Relaxed structures from a DFT study of these cases:
- C on O's site with added H near the interface of amorphous Al2O3 on amorphous InGaZn4O7
- C on O's site near the interface of amorphous Al2O3 on amorphous InGaZn4O7

They can include metastable forms and reference structures, such as a clean host or a free molecule. Learned potentials proposed many of the starting structures, and made any amorphous part.

A periodic cell (Al52CGa11HIn11O154Zn44, charge +4, net moment 1 μB), relaxed in HSE06:
274
Lattice="11 0 0 0 11 0 0 0 25.5228" pbc="T T T"
Zn 3.606 4.412 0.011
O 5.567 3.93 0.139
Zn 0.616 1.392 0.16
O 8.614 7.762 0.167
Al 10.745 4.607 0.329
Zn 2.27 7.024 0.412
Zn 10.564 7.912 0.402
Zn 5.15 8.675 0.378
Ga 6.7 0.509 0.498
In 7.627 5.835 0.65
O 7.056 9.739 0.569
O 3.26 8.88 0.778
Zn 8.665 2.332 1.383
O 3.032 5.611 1.408
O 6.069 7.209 1.4
O 3.981 1.902 1.65
O 10.469 1.573 1.786
O 7.801 4.007 2.035
O 6.918 1.375 2.102
O 10.895 4.489 2.114
O 0.922 7.605 2.079
In 7.777 8.452 2.104
In 5.765 3.2 2.211
Zn 4.51 6.528 2.329
Zn 1.397 5.693 2.552
O 8.737 6.611 2.57
Zn 2.408 8.907 2.604
Zn 10.687 10.903 2.722
Ga 3.088 0.976 2.987
O 9.554 9.352 2.957
O 1.691 10.705 2.979
Zn 0.349 2.8 3.136
O 4.937 4.879 3.257
Zn 10.498 7.661 3.466
In 8.946 4.825 3.628
O 3.826 7.893 3.6
O 6.976 9.562 3.643
O 4.411 0.002 3.8
Zn 6.338 0.611 3.815
O 2.193 2.432 3.78
O 5.514 2.514 4.332
O 1.966 5.444 4.437
Zn 5.284 8.949 4.411
In 3.485 3.865 4.503
Ga 8.666 9.977 4.602
O 10.201 3.392 4.67
O 10.289 0.153 4.756
Zn 5.782 5.737 4.792
O 0.979 8.405 4.808
Zn 2.645 7.278 5.043
Zn 1.103 10.374 4.974
O 9.962 6.335 5.054
O 7.585 5.005 5.283
O 7.666 0.376 5.368
O 6.367 7.368 5.562
Zn 4.274 0.503 5.67
In 0.372 4.842 5.71
Zn 9.385 1.529 5.866
Ga 8.139 6.859 5.924
O 8.928 8.634 5.861
O 4.627 4.638 6.008
In 6.42 3.218 6.111
O 2.397 0.228 6.16
O 4.997 9.713 6.195
In 10.804 7.983 6.499
O 1.675 3.567 6.721
O 3.262 7.652 6.839
Zn 1.438 1.651 6.92
Zn 6.612 10.682 6.876
O 5.394 1.407 7.033
O 8.157 2.442 7.106
Zn 5.33 8.06 7.184
Zn 2.848 9.573 7.297
O 0.475 6.172 7.442
O 10.659 1.397 7.587
O 0.855 9.287 7.637
O 8.57 6.802 7.802
Zn 4.585 5.091 7.872
O 6.126 3.942 8.163
Zn 2.204 6.88 8.218
O 6.737 9.515 8.442
Zn 4.152 1.188 8.515
Zn 9.634 2.774 8.482
Ga 1.843 3.832 8.538
O 5.572 6.684 8.535
Zn 10.983 10.719 8.52
Zn 6.878 2.205 8.632
Zn 7.214 5.499 8.63
O 2.52 2.151 8.941
Zn 10.162 5.701 8.896
O 3.806 10.297 8.869
O 3.018 5.15 9.022
O 8.726 4.402 9.239
In 8.223 8.334 9.274
O 0.332 4.013 9.537
O 9.462 10.004 9.657
O 5.642 1.33 9.897
O 2.229 7.704 9.941
Zn 5.63 10.198 9.985
O 8.503 1.936 10.095
O 1.101 10.924 10.186
Zn 5.389 7.301 10.318
O 10.185 7.028 10.365
In 2.793 9.617 10.569
Ga 8.444 0.212 10.701
O 7.382 6.982 10.714
In 1.996 1.681 10.921
Ga 8.326 3.651 10.89
Zn 3.359 5.208 10.953
Ga 0.868 7.245 11.025
O 4.67 8.862 11.179
Ga 5.39 2.421 11.326
Zn 10.794 10.019 11.268
O 7.144 10.125 11.285
O 6.57 3.838 11.359
O 3.681 3.252 11.477
Zn 0.242 4.315 11.512
O 3.276 0.306 11.789
O 9.391 4.747 11.929
O 4.729 6.171 11.894
Zn 8.925 6.769 11.943
O 1.59 5.755 11.988
O 0.758 8.672 12.136
O 9.516 0.093 12.225
O 0.496 2.474 12.154
Zn 6.457 5.54 12.305
Zn 4.743 7.96 12.931
O 5.566 1.494 12.958
Ga 9.987 1.649 13.049
Zn 7.605 9.473 13.015
O 8.331 2.49 13.22
Al 4 0.63 13.335
Zn 3.754 3.502 13.405
O 8.887 8.04 13.543
Al 2.051 6.269 13.701
O 3.039 7.716 13.799
Zn 8.956 4.381 13.859
O 7.581 5.724 13.853
Zn 10.81 8.464 13.856
O 3.029 1.854 14.093
Ga 7.04 1.608 14.235
Zn 1.254 2.532 14.219
O 6.267 8.356 14.17
O 4.212 10.158 14.291
O 2.724 4.771 14.351
O 10.875 1.19 14.518
O 10.665 3.896 14.457
H 6.152 4.2 14.528
O 0.591 6.79 14.527
O 7.134 10.757 14.602
O 1.123 9.701 14.739
Al 2.787 9.124 14.848
Al 7.623 7.224 14.893
C 5.339 3.688 15.06
Al 5.699 9.766 15.302
O 5.521 2.42 15.392
Al 0.207 10.921 15.616
O 7.979 1.694 15.951
O 9.607 10.137 16.012
O 4.796 4.4 16.079
O 1.607 3.265 16.233
Al 10.907 3.897 16.151
Al 2.874 4.518 16.163
O 6.461 6.631 16.193
Al 8.021 10.93 16.237
Al 0.737 6.756 16.261
O 2.43 6.228 16.416
O 8.976 7.346 16.37
O 3.276 8.912 16.484
O 5.393 0.095 16.639
O 6.773 9.137 16.687
O 7.842 4.416 16.894
O 10.693 5.491 16.862
O 0.928 0.554 17.005
Al 5.029 1.736 17.079
Al 6.231 5.139 17.084
O 0.526 8.279 17.145
Al 9.798 8.761 17.108
O 10.068 2.941 17.272
Al 8.251 2.677 17.431
Al 1.677 1.986 17.529
Al 9.003 5.719 17.54
Al 6.519 7.635 17.717
O 3.421 1.63 17.815
Al 2.153 8.933 17.802
Al 3.412 6.261 17.91
O 7.725 0.063 17.983
O 6.171 2.756 18.015
O 3.172 4.532 18.017
Al 6.113 10.313 18.11
O 5.189 6.192 18.27
O 7.704 6.562 18.543
O 2.65 7.5 18.75
O 9.55 9.475 18.704
O 5.709 8.764 18.927
O 2.349 10.255 18.906
O 1.221 2.904 18.97
O 8.855 2.032 19.066
Al 10.322 3.168 19.126
O 9.39 4.75 19.089
Al 9.012 0.243 19.303
Al 3.451 0.603 19.342
O 5.235 0.327 19.372
Al 5.859 3.064 19.73
Al 2.597 4.084 19.683
O 6.597 4.657 20.046
O 1.241 5.408 20.002
O 4.052 2.949 20.135
Al 8.293 5.661 20.147
Al 5.365 5.89 20.128
Al 10.079 8.632 20.126
O 0.801 8.54 20.182
O 10.732 0.351 20.274
Al 2 7.134 20.383
O 9.334 7.129 20.42
Al 1.275 10.282 20.458
O 3.724 5.53 20.552
Al 5.013 8.661 20.588
O 7.866 10.823 20.614
O 2.522 0.561 20.856
O 10.601 3.135 20.94
Al 6.25 0.381 21.009
O 3.329 8.385 21.043
O 5.934 7.21 21.121
O 6.095 2.122 21.186
Al 0.602 4.521 21.39
O 5.364 9.993 21.638
Al 10.817 1.532 21.686
O 9.633 9.256 21.708
Al 4.445 2.604 21.895
O 2.232 3.861 21.887
O 8.483 5.6 21.989
O 1.904 6.651 22.123
Al 9.103 7.352 22.186
Al 8.517 10.535 22.283
O 1.017 10.175 22.391
O 9.313 1.194 22.546
Al 3.355 5.354 22.461
Al 2.418 0.389 22.642
O 4.093 1.138 22.789
O 4.796 4.11 22.779
Al 3.061 8.087 22.796
O 1.148 1.72 22.918
O 6.899 0.358 22.957
O 10.851 4.872 22.958
O 7.701 7.989 22.984
O 4.303 6.831 23.1
Al 6.057 7.256 23.083
Al 9.016 4.636 23.338
O 10.521 7.528 23.259
O 7.617 3.437 23.379
Al 10.697 9.352 23.39
Al 5.12 10.551 23.402
Al 7.951 1.721 23.538
O 3.331 9.856 23.494
Al 1.702 3.327 23.723
Al 0.895 6.38 23.662
O 9.034 9.987 23.937
Al 6.107 4.262 23.992
O 2.346 5.097 24.019
O 5.813 8.879 24.081
O 6.627 5.914 24.178
O 2.018 7.87 24.227
Al 7.772 8.908 24.561
O 3.105 2.769 24.669
Al 2.184 9.598 25.004
O 5.106 0.409 25.085
O 0.481 3.215 25.082
O 9.136 4.766 25.116
O 0.372 9.54 25.095
O 8.034 1.513 25.253
O 2.228 0.369 25.407
O 0.416 6.167 25.414
Al 3.682 1.385 25.504

A periodic cell (Al52CGa11HIn11O154Zn44, charge +3), relaxed in HSE06:
274
Lattice="11 0 0 0 11 0 0 0 25.5228" pbc="T T T"
Zn 3.613 4.413 0.012
O 5.574 3.931 0.141
Zn 0.624 1.391 0.164
O 8.618 7.764 0.16
Al 10.754 4.604 0.322
Zn 2.274 7.026 0.411
Zn 10.569 7.914 0.395
Zn 5.154 8.671 0.376
Ga 6.706 0.512 0.499
In 7.634 5.837 0.65
O 7.065 9.744 0.565
O 3.265 8.879 0.779
Zn 8.668 2.335 1.387
O 3.038 5.614 1.408
O 6.072 7.211 1.4
O 3.988 1.907 1.657
O 10.474 1.579 1.787
O 7.806 4.011 2.038
O 6.921 1.383 2.101
O 10.905 4.489 2.105
O 0.925 7.61 2.072
In 7.783 8.457 2.101
In 5.768 3.209 2.223
Zn 4.512 6.536 2.335
Zn 1.401 5.698 2.551
O 8.736 6.612 2.557
Zn 2.408 8.916 2.609
Zn 10.7 10.911 2.733
O 9.559 9.362 2.946
Ga 3.087 0.982 2.995
O 1.694 10.71 2.993
Zn 0.35 2.808 3.14
O 4.933 4.889 3.266
Zn 10.505 7.674 3.47
In 8.947 4.837 3.632
O 3.829 7.902 3.601
O 6.978 9.571 3.634
O 4.417 0.015 3.8
Zn 6.336 0.628 3.819
O 2.196 2.446 3.776
O 5.527 2.532 4.336
O 1.969 5.454 4.434
Zn 5.295 8.951 4.421
In 3.483 3.872 4.521
Ga 8.664 9.992 4.592
O 10.205 3.404 4.669
O 10.284 0.166 4.754
Zn 5.77 5.748 4.807
O 0.972 8.408 4.801
O 9.968 6.335 5.036
Zn 2.64 7.291 5.045
Zn 1.085 10.374 5.017
O 7.582 5.024 5.277
O 7.667 0.393 5.359
O 6.355 7.383 5.567
Zn 4.274 0.514 5.672
In 0.377 4.853 5.715
O 8.928 8.636 5.827
Zn 9.387 1.541 5.881
Ga 8.129 6.87 5.922
O 4.624 4.646 6.024
In 6.421 3.238 6.132
O 2.401 0.255 6.155
O 5.004 9.732 6.191
In 10.793 7.985 6.502
O 1.698 3.586 6.716
O 3.242 7.679 6.837
Zn 1.447 1.669 6.937
Zn 6.611 10.722 6.876
O 5.381 1.434 7.03
O 8.151 2.45 7.115
Zn 5.328 8.097 7.21
Zn 2.824 9.589 7.303
O 0.479 6.189 7.437
O 10.658 1.442 7.582
O 0.816 9.378 7.555
O 8.594 6.835 7.777
Zn 4.587 5.095 7.896
O 6.144 3.979 8.181
Zn 2.225 6.867 8.224
O 6.75 9.543 8.417
Zn 4.145 1.192 8.521
Zn 9.63 2.811 8.5
Ga 1.838 3.837 8.543
O 5.524 6.707 8.537
Zn 10.987 10.772 8.539
Zn 6.876 2.239 8.66
Zn 7.202 5.582 8.705
Zn 10.137 5.731 8.892
O 3.804 10.297 8.859
O 2.51 2.158 8.95
O 3.01 5.152 9.046
O 8.698 4.429 9.251
In 8.268 8.397 9.252
O 0.299 4.03 9.496
O 9.478 10.069 9.663
O 5.633 1.317 9.885
O 2.156 7.755 9.906
Zn 5.637 10.177 9.98
O 8.475 1.968 10.105
O 1.112 10.957 10.192
O 10.148 7.047 10.363
Zn 5.45 7.247 10.377
O 7.414 7.008 10.564
In 2.797 9.62 10.568
Ga 8.441 0.248 10.725
Ga 8.275 3.687 10.901
In 2.02 1.702 10.968
Zn 3.34 5.167 10.992
Ga 0.824 7.277 11.02
O 4.671 8.834 11.166
Ga 5.362 2.366 11.346
O 7.167 10.107 11.264
Zn 10.809 10.088 11.305
O 6.521 3.808 11.393
O 3.663 3.226 11.502
Zn 0.206 4.334 11.476
O 3.278 0.28 11.793
O 9.364 4.755 11.93
O 4.721 6.147 11.921
Zn 8.788 6.742 11.936
O 1.556 5.773 11.954
O 0.471 2.508 12.135
O 0.743 8.698 12.14
O 9.51 0.145 12.247
Zn 6.183 5.235 12.674
O 5.591 1.38 12.918
Zn 4.728 7.96 12.931
Zn 7.587 9.501 13.024
Ga 9.979 1.7 13.099
Al 3.997 0.619 13.345
O 8.302 2.503 13.265
Zn 3.942 3.534 13.481
O 8.86 8.059 13.537
Al 2.008 6.241 13.684
O 7.594 5.76 13.829
O 3.021 7.68 13.795
Zn 10.784 8.465 13.848
Zn 8.939 4.393 13.862
O 3.039 1.873 14.044
Zn 1.303 2.626 14.157
O 6.25 8.359 14.168
Ga 6.994 1.617 14.273
O 2.595 4.702 14.304
O 4.195 10.137 14.3
O 10.948 1.211 14.506
O 10.629 3.879 14.461
O 0.556 6.787 14.511
O 7.136 10.751 14.627
H 6.363 4.153 14.83
Al 2.779 9.092 14.845
O 1.12 9.681 14.751
C 5.361 3.714 14.919
Al 7.622 7.247 14.888
Al 5.691 9.761 15.311
O 5.532 2.375 15.352
Al 0.23 10.935 15.608
O 8.018 1.69 15.968
O 4.75 4.371 16.033
O 9.627 10.14 16.009
Al 2.868 4.494 16.11
O 1.593 3.253 16.24
Al 10.897 3.874 16.15
O 6.468 6.602 16.175
Al 0.719 6.735 16.243
Al 8.046 10.941 16.234
O 2.417 6.208 16.379
O 8.97 7.353 16.358
O 3.275 8.866 16.48
O 5.383 0.08 16.646
O 6.741 9.099 16.689
O 7.823 4.413 16.912
O 10.671 5.477 16.852
O 0.93 0.543 17.022
Al 5.037 1.756 17.001
Al 6.17 5.077 16.987
O 0.525 8.25 17.148
Al 9.805 8.757 17.102
O 10.06 2.936 17.288
Al 8.24 2.675 17.442
Al 1.689 1.979 17.523
Al 8.983 5.714 17.541
Al 6.514 7.595 17.713
O 3.438 1.623 17.802
Al 2.151 8.9 17.795
Al 3.421 6.254 17.854
O 7.73 0.021 17.98
O 6.176 2.733 18.008
O 3.171 4.532 17.995
Al 6.109 10.285 18.096
O 5.2 6.166 18.243
O 7.738 6.598 18.568
O 2.663 7.469 18.738
O 9.57 9.464 18.707
O 5.704 8.736 18.927
O 2.36 10.228 18.891
O 1.23 2.893 18.97
O 8.852 2.013 19.074
Al 10.32 3.157 19.125
O 9.385 4.738 19.094
Al 9.014 0.223 19.296
Al 3.465 0.575 19.308
O 5.239 0.285 19.383
Al 2.602 4.082 19.647
Al 5.865 3.062 19.713
O 6.602 4.652 20.049
O 1.252 5.39 20.004
O 4.061 2.967 20.129
Al 8.297 5.664 20.145
Al 5.367 5.883 20.107
Al 10.1 8.615 20.124
O 0.822 8.523 20.176
O 10.745 0.338 20.272
Al 2.027 7.11 20.376
O 9.376 7.107 20.438
Al 1.289 10.268 20.442
O 3.726 5.537 20.556
Al 5.022 8.652 20.586
O 7.871 10.81 20.615
O 2.54 0.548 20.833
O 10.609 3.123 20.942
Al 6.249 0.367 20.992
O 3.339 8.379 21.041
O 5.937 7.196 21.12
O 6.098 2.11 21.169
Al 0.614 4.505 21.389
O 5.381 9.976 21.649
Al 10.827 1.518 21.68
O 9.646 9.25 21.705
Al 4.455 2.604 21.88
O 2.238 3.852 21.909
O 8.475 5.6 21.996
O 1.912 6.646 22.123
Al 9.114 7.345 22.19
Al 8.523 10.527 22.278
O 1.034 10.162 22.38
O 9.323 1.186 22.545
Al 3.364 5.349 22.46
Al 2.434 0.381 22.618
O 4.103 1.136 22.776
O 4.804 4.103 22.781
Al 3.066 8.085 22.793
O 1.162 1.704 22.913
O 6.907 0.355 22.962
O 10.853 4.874 22.951
O 7.707 7.99 22.978
O 4.309 6.83 23.104
Al 6.064 7.251 23.075
Al 9.021 4.632 23.334
O 10.529 7.527 23.266
O 7.624 3.43 23.38
Al 10.708 9.35 23.381
Al 5.132 10.551 23.4
Al 7.962 1.714 23.537
O 3.339 9.859 23.495
Al 1.718 3.318 23.719
Al 0.904 6.376 23.659
O 9.043 9.983 23.932
Al 6.114 4.259 23.992
O 2.356 5.096 24.025
O 5.822 8.875 24.084
O 6.633 5.912 24.178
O 2.025 7.872 24.226
Al 7.775 8.909 24.555
O 3.113 2.763 24.676
Al 2.192 9.6 25.003
O 5.112 0.412 25.085
O 0.487 3.21 25.071
O 9.143 4.763 25.113
O 0.38 9.544 25.087
O 8.045 1.512 25.254
O 2.236 0.366 25.434
O 0.422 6.165 25.411
Al 3.688 1.383 25.516

A periodic cell (Al52CGa11HIn11O154Zn44, charge +2, net moment 1 μB), relaxed in HSE06:
274
Lattice="11 0 0 0 11 0 0 0 25.5228" pbc="T T T"
O 2.238 0.344 -0.002
Al 3.679 1.372 0.035
Zn 3.649 4.427 0.021
O 5.604 3.939 0.148
Zn 0.61 1.355 0.186
O 8.603 7.759 0.161
Al 10.752 4.598 0.339
Zn 2.285 7.001 0.382
Zn 10.564 7.909 0.371
Zn 5.144 8.653 0.367
Ga 6.706 0.515 0.497
In 7.614 5.829 0.634
O 7.061 9.746 0.578
O 3.26 8.856 0.785
Zn 8.673 2.328 1.4
O 3.045 5.617 1.422
O 6.071 7.205 1.411
O 4.007 1.894 1.695
O 10.471 1.565 1.819
O 6.925 1.382 2.105
O 7.809 4.009 2.052
O 10.906 4.491 2.121
O 0.913 7.609 2.058
In 7.781 8.454 2.106
In 5.767 3.205 2.236
Zn 4.511 6.537 2.351
Zn 1.402 5.71 2.553
O 8.753 6.619 2.571
Zn 2.386 8.905 2.615
Zn 10.727 10.906 2.79
Ga 3.082 0.964 3.019
O 9.55 9.368 2.961
O 1.701 10.694 3.042
Zn 0.357 2.809 3.146
O 4.936 4.885 3.283
Zn 10.492 7.668 3.458
In 8.949 4.84 3.642
O 3.819 7.896 3.613
O 6.97 9.552 3.649
Zn 6.352 0.611 3.811
O 2.199 2.444 3.787
O 4.437 10.999 3.796
O 5.513 2.518 4.361
O 1.965 5.448 4.437
Zn 5.263 8.975 4.423
In 3.48 3.873 4.539
Ga 8.662 9.976 4.608
O 10.208 3.398 4.679
O 10.283 0.148 4.787
Zn 5.76 5.76 4.823
O 0.956 8.37 4.783
O 9.958 6.315 5.067
Zn 2.631 7.285 5.055
Zn 1.062 10.332 5.152
O 7.573 5.026 5.281
O 7.661 0.38 5.364
O 6.355 7.387 5.586
Zn 4.309 0.567 5.652
In 0.378 4.85 5.73
O 8.925 8.622 5.845
Zn 9.395 1.556 5.869
O 4.625 4.649 6.043
Ga 8.122 6.86 5.956
In 6.429 3.252 6.138
O 2.451 0.307 6.152
O 4.959 9.741 6.204
In 10.792 7.959 6.506
O 1.734 3.618 6.723
O 3.24 7.672 6.845
Zn 1.474 1.701 6.924
Zn 6.6 10.71 6.873
O 5.407 1.433 7.051
O 8.159 2.462 7.095
Zn 5.345 8.096 7.214
Zn 2.894 9.607 7.29
O 0.829 9.486 7.362
O 10.678 1.487 7.55
O 0.488 6.194 7.458
O 8.591 6.833 7.813
Zn 4.595 5.084 7.926
O 6.158 3.983 8.192
Zn 2.257 6.835 8.239
O 6.704 9.495 8.388
Zn 4.149 1.177 8.52
Zn 9.639 2.841 8.472
O 5.519 6.708 8.548
Zn 0 10.791 8.469
Ga 1.862 3.85 8.559
Zn 6.88 2.241 8.658
Zn 7.208 5.573 8.772
O 2.539 2.17 8.949
Zn 10.15 5.734 8.942
O 3.792 10.29 8.908
O 3.04 5.139 9.103
O 8.714 4.413 9.276
In 8.215 8.393 9.289
O 0.316 4.036 9.491
O 9.495 10.045 9.573
O 5.638 1.299 9.884
O 2.156 7.742 9.893
O 8.481 1.943 10.04
Zn 5.605 10.17 9.973
O 1.113 10.967 10.106
O 10.213 7.072 10.394
Zn 5.384 7.289 10.357
O 7.389 6.923 10.579
In 2.76 9.59 10.624
Ga 8.477 0.232 10.653
In 2.018 1.676 10.941
Ga 8.324 3.613 10.934
Zn 3.328 5.131 11.101
Ga 0.895 7.249 11.096
O 7.221 10.039 11.133
O 4.662 8.849 11.231
Zn 10.813 10.068 11.208
Ga 5.375 2.317 11.366
O 6.553 3.756 11.409
Zn 0.264 4.346 11.488
O 3.693 3.173 11.554
O 3.154 0.228 11.882
O 9.413 4.744 11.891
O 4.761 6.146 11.902
Zn 8.886 6.771 11.912
O 1.589 5.751 12.008
O 0.533 2.522 12.121
O 0.883 8.794 12.073
O 9.548 0.156 12.164
Zn 6.414 5.432 12.392
O 5.552 1.218 12.872
Zn 4.707 7.884 12.996
Zn 7.574 9.604 12.964
Ga 10.047 1.7 13.059
O 8.369 2.491 13.136
O 8.895 8.202 13.328
Al 3.966 0.489 13.395
Zn 3.955 3.353 13.549
O 7.706 5.846 13.719
Zn 10.807 8.577 13.74
Zn 8.984 4.421 13.816
O 2.973 7.581 13.825
Al 1.903 6.164 13.924
O 6.318 8.408 14.117
O 3.132 1.747 14.234
Ga 6.954 1.812 14.197
Zn 1.375 2.614 14.209
O 2.582 4.52 14.203
O 0.253 6.751 14.235
O 0.089 1.113 14.373
O 4.169 10.019 14.407
O 10.586 3.76 14.47
O 7.163 10.854 14.594
H 6.078 4.341 14.652
C 5.735 3.306 14.832
Al 7.793 7.352 14.777
O 1.173 9.599 14.861
Al 2.796 8.917 14.952
Al 5.78 9.799 15.268
Al 0.309 10.953 15.601
O 4.341 5.629 15.926
O 9.245 7.686 15.944
O 7.878 1.833 15.97
O 5.141 3.204 16.043
Al 2.779 4.616 16.049
O 1.839 6.152 16.039
Al 0.118 6.828 16.018
O 9.659 10.357 16.042
Al 8.076 0.119 16.176
O 1.524 3.287 16.237
Al 10.801 3.862 16.171
O 6.843 6.641 16.159
O 5.387 0.178 16.595
O 3.243 8.412 16.582
Al 5.915 5.229 16.669
O 10.266 5.46 16.73
O 6.651 9.101 16.69
O 0.942 0.607 17.014
O 7.48 4.343 17.082
Al 9.789 8.923 17.072
Al 5.008 1.782 17.188
O 0.421 8.241 17.151
O 9.895 2.987 17.32
Al 3.496 6.557 17.281
Al 1.694 2.033 17.508
Al 8.048 2.634 17.578
Al 8.765 5.42 17.677
Al 6.592 7.584 17.731
O 3.135 4.715 17.832
O 7.743 0.034 17.921
O 3.392 1.613 17.891
Al 2.001 8.679 17.895
Al 6.117 10.288 18.05
O 5.27 6.312 18.182
O 6.246 2.454 18.266
O 7.898 6.688 18.576
O 2.643 7.246 18.66
O 9.521 9.451 18.734
O 2.317 10.117 18.821
O 1.188 2.961 18.91
O 5.809 8.764 18.964
O 8.864 1.946 19.141
Al 10.283 3.099 19.154
O 9.276 4.627 19.217
Al 8.99 0.177 19.311
Al 3.406 0.434 19.26
O 5.168 0.2 19.36
Al 2.595 4.204 19.42
Al 5.828 3.15 19.808
Al 5.303 5.978 20.002
O 4.017 3.147 20.085
O 6.558 4.745 20.088
O 1.259 5.306 20.053
O 0.841 8.447 20.088
Al 10.108 8.544 20.105
Al 8.262 5.682 20.225
O 10.747 0.276 20.276
Al 2.147 6.972 20.34
Al 1.272 10.188 20.419
O 9.419 7.045 20.507
O 3.688 5.638 20.583
Al 5.046 8.693 20.578
O 7.806 10.803 20.613
O 2.514 0.485 20.789
Al 6.181 0.4 20.957
O 10.659 3.039 20.96
O 3.342 8.39 20.998
O 5.925 7.219 21.117
O 5.947 2.119 21.209
Al 0.7 4.375 21.42
Al 10.822 1.439 21.693
O 9.639 9.227 21.685
O 5.341 10.014 21.666
Al 4.241 2.688 21.865
O 2.323 3.756 22.041
O 8.454 5.601 22.069
O 1.917 6.641 22.127
Al 9.113 7.337 22.227
O 1.038 10.098 22.35
Al 8.478 10.491 22.264
O 9.303 1.144 22.535
Al 3.386 5.374 22.495
Al 2.418 0.348 22.589
O 4.017 1.177 22.779
O 4.791 4.13 22.803
Al 3.036 8.103 22.76
O 6.89 0.352 22.987
O 1.14 1.641 22.952
O 10.891 4.821 22.951
O 7.692 8.007 22.972
O 4.295 6.873 23.12
Al 6.05 7.261 23.057
Al 9.056 4.597 23.344
O 10.521 7.515 23.298
O 7.64 3.413 23.384
Al 10.697 9.34 23.372
Al 5.117 10.586 23.403
Al 7.959 1.691 23.541
O 3.321 9.873 23.501
Al 0.909 6.365 23.654
Al 1.722 3.295 23.782
O 9.032 9.966 23.922
Al 6.124 4.256 23.974
O 2.365 5.116 24.068
O 5.819 8.893 24.09
O 6.604 5.924 24.183
O 2.011 7.883 24.219
Al 7.754 8.911 24.558
O 3.098 2.766 24.756
Al 2.188 9.595 25.015
O 5.106 0.43 25.09
O 0.469 3.186 25.103
O 9.145 4.756 25.122
O 0.371 9.561 25.077
O 8.059 1.504 25.264
O 0.417 6.155 25.411
